DFT results

AlSr$_2$SbO$_6$ (space group Fm$\bar{3}$m, no. 225), at a pressure of 5 GPa by GGA-PBE (remark: doubtful) => m$_h$* (harmonic average over directions) 0.951 mₑ
AlCuAsI, two-dimensional crystal, +1.2% equibiaxial in-plane strain by GGA-PBE => nearest-neighbor distance averaged over all atoms 2.494 Å, vertical height h between the lowest and highest atoms 3.973 Å, smallest first-neighbour distance of arsenic 2.315 Å, longest As bond length in the first coordination shell 2.439 Å
Ti$_2$CuMnO$_6$ (space group R3, no. 146) by LDA => density of states within about 0.2 eV of the Fermi energy 0.295 states/eV per atom, degree of spin polarisation around E$_F$ 99.11 %, largest atomic spin magnetic moment 3.657 Bohr magnetons
MoTiS$_2$Se$_2$ (space group P3m1, no. 156), +0.5% strain applied along the [11$\bar{2}$0] axis by PBE+D3(BJ) => computed band gap E$_g$ 0.0 eV